Task: estimate the PET-OMat-S (machine-learned potential) result for intermetallic AgCuGa2 (space group I-4m2, No. 119).
Answer: elastic tensor component C11 99.86 GPa, elastic tensor component C12 74.77 GPa, elastic tensor component C13 55.41 GPa, elastic tensor component C33 113.4 GPa and elastic tensor component C44 12.08 GPa